Q: What does MS2 give for the 2H-silicon carbide (10-10) surface (H-passivated thin film, t = 13.3 Å)?
A: The electron affinity is 2.25 eV.

Q: What does DFT-LDA give for the SiSn (100) surface (Pmma) (H-passivated thin film, t = 8.3 Å)?
A: The electron affinity is 3.61 eV.